Compound & System & Functional & Remark & Nuclear quadrupole coupling constant C_Q of ⁷¹Ga [MHz] & Electric field gradient asymmetry parameter \\
\hline
amorphous InGaZnO4 of low density (5.24 g/cm³) & Ga atom (bonded to 4 O at 1.82 to 1.86 Å), defect-free, quenched sample 6 & DFT (r2SCAN) & such values missed their lab check; a learned potential made the glass & 11.9 & 0.88 \\